| formula | space group | method | DMC cohesive energy [eV atom⁻¹] |
|---|---|---|---|
| MgBe10C4N2 | R-3m, #166 | diffusion Monte Carlo on cohesion (with LDA's fixed nodes) | 4.98 |
| C8HS | P1, #1 | diffusion Monte Carlo on cohesion (with LDA's fixed nodes) | 6.63 |